DFT results

crystal  space group  system  theory  remark  quadrupole coupling eQVzz/h of ⁶⁷Zn [MHz]  net spin on the atom (in its Voronoi cell) [electrons]
sapphire (aluminum(III) oxide)  -  Zn-on-Al substitution paired with a Cl-on-O substitution, charge +1, spin 1/2, about C1 symmetry, nucleus: Zn with 3 O at 1.84 to 1.90 Å and 1 Cl at 2.41 Å, part of the defect, 2.77 Å from the atom with the most spin  PBEsol on HSE06 geometries  -  52.2  0.009
wurtzite zinc monoxide  P63mc, #186  S-on-O substitution, charge +1, spin 1/2, about C1 symmetry, nucleus: Zn with 3 O at 1.93 to 1.94 Å and 1 S at 2.28 Å, 2.28 Å from the atom with the most spin, the higher in isotropic coupling's size of 2 such  PBEsol on HSE06 geometries  this charge is never the stable one; not fully relaxed; probably depends on the cell's size; sensitive to the k-mesh  18.5  0.016
monoclinic gallium sesquioxide  -  Zn-on-Ga substitution paired with a C-on-O substitution, charge 0, spin 1/2, on the Ga site with 4 O at a mean 1.84 Å and the O site with 3 Ga at a mean 1.87 Å, about C1 symmetry, nucleus: Zn with 3 O at 1.88 to 1.95 Å and 1 C at 2.15 Å, part of the defect, 2.15 Å from the atom with the most spin  PBEsol on HSE06 geometries  -  31.4  0.113
indium gallium zinc oxide (InGaZnO4)  P2/m, #10  Li-on-Zn substitution paired with a Ga-on-Zn antisite, Ga and Zn ordered in rows, charge +1, spin 1/2, about C1 symmetry, nucleus: Zn with 4 O at 1.96 to 2.04 Å, 2.04 Å from the atom with the most spin  PBEsol on HSE06 geometries  -  9.54  0.012